Compound	Symmetry	System	Method	Remark	Result
gas-phase reaction between WO₂Cl₂ and atomic H yielding WO₂Cl and HCl by abstraction	-	-	r²SCAN-D4//ωB97X-D3(BJ)	the same calculation in ωB97M-V missed its lab check on activation energies; the saddle lies below the separated products; strong spin-orbit coupling is left out	activation enthalpy ΔH‡ at 298 K for the doublet pathway from isolated reactants 10.1 kJ/mol
amorphous Si₃N₄ with NH₂ and NH surface densities of 4.3 and 4.3 nm⁻², respectively	-	N atom (bonded to 2 C and Zr, and to Si of the surface) of intact adsorbed ZrCp(NMe2)3, surface coverage 0.86 nm⁻²	HSE06 ΔSCF on r²SCAN+rVV10 geometries	not checked against measurements; one small patch, and a learned potential made the glass; the surface is metastable, as it has a lower form; partly dissociated, with a bond stretched by over 18%; a bond of the surface opens	N 1s BE shift vs. N bonded to 2 C and Zr in ZrCp(NMe2)3(g) 0.59 eV
Ni-terminated δ-Ni2Si(100) with a flat, clean surface	-	cut with its top layer 0.19 Å above the next (Si) layer, primitive surface cell	r2SCAN meta-GGA	-	outermost interlayer spacing change (+ expansion, − contraction) -78.7 %
β-gallium(III) oxide	C2/m	sulfur–gallium complex (S_O–Gaᵢ), charge +1, on the Ga site with 6 O at 1.94 to 2.08 Å and the O site with 3 Ga at 1.84 to 1.94 Å, atom: S with 4 Ga at 2.25 to 2.31 Å and 3 O at 2.85 to 2.90 Å, part of the defect	HSE06 ΔSCF on r²SCAN geometries	such values missed their lab check, which had only other elements	S 2p core-level binding energy shift relative to substitutional S on the O site in charge state 0 0.71 eV
low-density amorphous structure of InGaZnO₄ at 4.75 grams per cubic centimetre	-	Ga atom (bonded to 4 O; 3.19 Å from the defect) at interstitial H (charge -1; as H on metal; nearest metals In at 1.9 Å, In at 1.9 Å, Ga at 3.2 Å, Ga at 3.2 Å and Zn at 3.3 Å)	LAK on r²SCAN geometries	such values missed their lab check; a learned potential made the glass; usually not the lowest form at this charge; includes a lasting rearrangement of the glass	quadrupole interaction constant C_Q of the ⁷¹Ga nucleus 16.3 MHz
clean RuAl(110)	-	Al atom (in CH3AlCl; bonded to C and Cl, and to 2 Ru of the surface) of reacted AlMeCl2 (split into CH3AlCl (on Ru) and Cl (on Al and Ru)), surface coverage 1.00 nm⁻²	PBEsol ΔSCF on r²SCAN+rVV10 geometries	its lab check passed, but had no case like this; its calibration, in a metal, may not carry over; other products may be lower	binding energy of the Al 2p3/2 photoemission line (zero at the Fermi level, calibrated using one measured line) 72.86 eV
Mo(321) with adsorbed NCCN	-	-	optB88-vdW//rev-vdW-DF2	the same calculation in rev-vdW-DF2 missed its lab check	ΔE_form with NH₃, CH₄ and H₂ gases as the energy reference 2.08 eV
a-Al₂O₃ with a surface OH coverage of 7.2 per nm²	-	reaction SiMe2(tBu)(NMe2) → SiMe2(tBu)* + NMe2* (SiMe2(tBu)(NMe2) = (tert-butyl)(dimethylamino)dimethylsilane), lateral cell area 1.11 nm², under 10 Pa of gas	transition-state theory on r²SCAN+rVV10	this method missed its lab check on sticking probabilities; a lower path may exist; one patch of a glass that a learned potential made; other bonds change too; the slab has a lower form; with estimated vibrations	log10 of the site-normalised net rate (s⁻¹) at 150 °C, parallel reactions not considered -18.0; log10 of the site-normalised net rate (s⁻¹) at 250 °C, parallel reactions not considered -15.3; log10 of the site-normalised net rate (s⁻¹) at 350 °C, parallel reactions not considered -13.5; log10 of the site-normalised net rate (s⁻¹) at 450 °C, parallel reactions not considered -12.2
isolated neutral O–Hg atom pair	-	pair energy minus the sum of the isolated-atom energies, lowest state found	scalar-relativistic ωB97M-V	not checked against measurements	potential energy of interaction with the atoms 1.8 Å apart 0.072 eV; potential energy of interaction with the atoms 2 Å apart -0.311 eV
an isolated pair of neutral Ru and Pt atoms	-	lowest electronic state found	scalar-relativistic r²SCAN	-	energy of the highest occupied orbital at an internuclear distance of 1.5 Å -3.80 eV; energy of the highest occupied orbital at an internuclear distance of 1.6 Å -4.13 eV; energy of the highest occupied orbital at an internuclear distance of 1.8 Å -4.57 eV; energy of the highest occupied orbital at an internuclear distance of 2 Å -4.51 eV; energy of the highest occupied orbital at an internuclear distance of 2.2 Å -4.55 eV
Ru(101̄5) with adsorbed CCHCC	-	-	rev-vdW-DF2	-	minimum adsorbate–surface C–Ru distance 1.98 angstrom; longest C-C bond length in the adsorbate 1.43 angstrom; C–H bond length in the adsorbate 1.10 angstrom
bare C54-TiSi2(001)	-	surface Si atom (bonded to 2 Si and 4 Ti, and to 2 Si of the adsorbate; 0.1 Å above the adsorbate-free surface's top heavy atom) beside intact adsorbed Si2H6, coverage 0.64 per nm²	RPBE ΔSCF on r²SCAN+rVV10 geometries	its lab check passed, but had no case like this; the thin slab distorts; the surface is metastable, as it has a lower form; partly dissociated, with a bond stretched by over 18%; at best metastable, as a reacted form is lower	binding energy of the Si 2p3/2 photoemission line (zero at the Fermi level, calibrated using one measured line) 99.59 eV; Si 2p3/2 chemical shift referenced to the substrate's own Si 2p3/2 line 0.52 eV
CH₃N(CH₂)CHCHNCH₃* → CH₃N(CH)CHCHNCH₃* + H* on Co/Si-terminated CoSi(100)	-	-	harmonic transition-state theory on optB88-vdW//rev-vdW-DF2	the same calculation in rev-vdW-DF2 missed its lab check on barriers	log10(k_f/s⁻¹) at 200 °C 8.2; log10(k_f/s⁻¹) at 300 °C 9.2; log10(k_f/s⁻¹) at 400 °C 9.9; log10(k_rev/s⁻¹) at 300 °C, per site at unit coverages 9.1
F_O in amorphous In-Ga-Zn-O (In:Ga:Zn = 4:2:3)	-	O site with Ga–O = 1.85 Å and In–O = 2.09, 2.14 Å before defect formation, E_F = E_CBM, chemical potentials from ½F₂ and ½O₂	DD-PBE0	a learned potential made the glass; not checked against measurements; one site in one model	formation energy in charge state +1 -0.71 eV; formation energy in charge state -1 -0.09 eV
a-In–Ga–Zn–O with cation ratio In:Ga:Zn = 3:1:2	-	Zn atom (neighbours O at 1.94, 2.04, 2.16 and 2.21 Å; H at 1.66 Å; nearest metal Zn at 2.90 Å; 1.66 Å from the defect) at interstitial H (charge -1; as H on metal; nearest metals Zn at 1.7 Å, In at 2.0 Å, Ga at 2.9 Å, Zn at 2.9 Å and Zn at 3.2 Å)	r2SCAN meta-GGA	not checked against measurements; a learned potential made the glass; usually not the lowest form at this charge; without the cell's charged background, about 0.2 eV higher per unit of positive charge; with the core hole its sign may differ	Zn 1s BE shift (initial state only) vs. mean Zn BE of the defect-free film 0.51 eV; Zn 1s BE shift (initial state only, same atom, defective minus pristine) 0.58 eV
TaN(100) (cubic, clean, distorted)	-	B atom (in B2H6; bonded to 3 H, and to N and Ta of the surface) of reacted B2H6 (rearranged), surface coverage 0.65 nm⁻²	r²SCAN+rVV10	the thin slab distorts; the surface is metastable, as it has a lower form; other products may be lower	shortest B-H bond distance 1.20 angstrom; maximum B–H bond length 1.33 angstrom; boron–nitrogen bond distance to the surface 1.50 angstrom; boron–tantalum bond distance to the surface 2.58 angstrom; vertical distance above the highest heavy atom of the adsorbate-free surface 1.6 angstrom
gaseous SiH2(NHtBu)⁺	-	singlet, cation of: (tert-butylamido)dihydridosilicon	ωB97X-D3(BJ)	-	net atomic charge of silicon in the Hirshfeld scheme 0.69 e; Hirshfeld partial charge of each terminal H ligand at the Si center 0.01 e; Hirshfeld charge on the tert-butylamido ligand 0.29 e
SiHN(CH₃)₂(ads) → SiN(CH₃)₂(ads) + H(ads) on TaSi₂(101̄2)	-	-	non-spin-polarized r²SCAN+rVV10//rev-vdW-DF2 in VASP	the same calculation in rev-vdW-DF2 missed its lab check; these minima needn't be the lowest	forward reaction barrier relative to the local minimum directly before the TS 0.015 eV; barrier of the reverse reaction from the nearest minimum on the product side of the transition state 0.097 eV
indium(III) arsenide	-	iodine-on-arsenic substitution, under the most favourable growth conditions for the dopant, Δμ_I = -1.06 eV and Δμ_As = -0.72 eV relative to the elemental phases	r²SCAN+rVV10 with HSE06 band edges + a hydrogenic model with r²SCAN's band mass	not converged with the cell's size; not checked against measurements	charge-state +1 formation energy (E_F at the VB maximum) 0.40 eV; charge-state 0 formation energy (E_F at the VB maximum) 0.82 eV
Sb-doped tetragonal (P42/nmc) Hf₀.₅Zr₀.₅O₂ with Sb on 6.25% of cation sites and compensating vacancies on 1.56% of O sites	-	unstressed, disorder represented by a single Hf₁₅Zr₁₅Sb₂O₆₃ quasirandom cell	r²SCAN+rVV10	this method missed its lab check; the tetragonal cell is distorted, and is tetragonal only on average	total energy relative to the ferroelectric orthorhombic phase (Pca21) 19.1 meV per formula unit
S substituting for Ni at the (110) twin boundary in MnP-type NiSi	-	substituting for Ni 2.7 Å from the boundary plane, one solute atom per 0.68 nm²	r2SCAN meta-GGA	not checked against measurements	segregation energy E_seg (zero: solute substituting in bulk NiSi, negative: bound) -0.28 eV
gaseous Ir(hfac)(CO)	-	name: carbonyl(hexafluoroacetylacetonato)iridium	ωB97X-D3(BJ)	-	zero-point energy E_ZP 2.110 eV
a shorted capacitor of wurtzite Al0.67Sc0.33N (0001) between Al(111) electrodes	-	8 cation planes thick, ordered alloy with zigzag chains of the rarer cation, fcc Al strained to fit the film, abrupt single-domain model, with 1/3 O added for each outermost cation at its top interface, polarized toward the top interface, planes counted from the interface that the polarization points away from	r²SCAN+rVV10	not checked against measurements; an electrode reconstructed	cation–anion polar displacement along the film normal in cation plane 7 0.49 angstrom; cation–anion polar displacement along the film normal in cation plane 8 0.51 angstrom
a-In–Ga–Zn–O with cation ratio In:Ga:Zn = 2:3:1	-	O atom (neighbours Zn at 1.85 Å (which has 3 O), In at 2.06 Å (4 O), In at 2.10 Å (6 O); 3.24 Å from the defect) at an O vacancy holding one H (charge 0; as H on metal; the missing O was bonded to 1 In and 2 Ga; nearest metals In at 2.0 Å, Zn at 2.2 Å, In at 3.1 Å, Ga at 3.2 Å and Ga at 3.2 Å)	r2SCAN meta-GGA	a learned potential made the glass; this form is never the stable one in HSE06	site-projected s spin magnetisation (PAW sphere) 0.007 electrons; p-projected spin density integrated over the atomic PAW sphere 0.050 electrons
magnesia	-	hydrogen–hydrogen complex (Hᵢ–Hᵢ), charge 0, atom: O with 1 H at 1.11 Å and 3 Mg at 1.92 to 1.93 Å, 1.1 Å from the defect	HSE06 ΔSCF on r²SCAN geometries	such values missed their lab check	O 1s core-level shift relative to the perfect crystal -0.21 eV
vapor-phase Al(SiH₃)₃ splitting into neutral Al(SiH₃)₂ and SiH₃ fragments	-	-	PBE0-D3(BJ)//ωB97X-D3(BJ)	not checked against measurements	BDE at 0 K 2.77 eV
OH-terminated m-HfO₂(1̄11) (terminal OH: 2.3 nm⁻², bridging OH: 2.3 nm⁻²)	-	C atom (bonded to O and Co, and to O of the surface) of intact adsorbed CoCp(CO)2, surface coverage 0.76 nm⁻²	HSE06 ΔSCF on r²SCAN+rVV10 geometries	its lab check passed, but had no case like this; a bond of the surface opens; less sure, as electrons probably drifted into a level that the hole pulls down	C 1s core-level binding energy (CLBE, from the surface's pre-adsorption vacuum level, aligned to one measured peak) 292.62 eV
gaseous PtCl⁺	-	triplet, cation of: platinum monochloride	ωB97X-D3(BJ)	-	zero-point energy E_ZP 0.028 eV; harmonic wavenumber (ω_e) 452 cm^-1
monoclinic HfO₂, space group P21/c, with Y on 12.5% and Ta on 12.5% of cation sites	-	unstressed, disorder represented by a single Hf₂₄Y₄Ta₄O₆₄ quasirandom cell	DFT-LDA	not checked against measurements	total energy relative to the ferroelectric orthorhombic phase (Pca21) -31.2 meV per formula unit
CsCl-type MgRh	Pm-3m	r2SCAN structure	HSE06 + Boltzmann transport with a constant mean free path	not checked against measurements	transverse Lorentz-force magnetoresistance Δρ/ρ (mean over three axes, B × MFP = 100 T nm) 0.32 %; transverse Lorentz-force magnetoresistance Δρ/ρ (mean over three axes, B × MFP = 1000 T nm) 16 %; orbital LMR at B × MFP = 100 T nm (mean of three axes) 0.055 %; orbital LMR at B × MFP = 1000 T nm (mean of three axes) 1.8 %
a-In–Ga–Zn–O with cation ratio In:Ga:Zn = 1:2:1	-	Ga atom (bonded to 4 O at 1.83 to 1.89 Å) (the higher in coupling of 2 such), quenched sample no. 2, free of defects	HSE06 on r²SCAN geometries	such values missed their lab check; a learned potential made the glass	quadrupole interaction constant C_Q of the ⁷¹Ga nucleus 19.8 MHz
gaseous TaCl4	-	-	ωB97M-V//PBE0-D3(BJ)	-	spin multiplicity of the lowest-energy spin state 2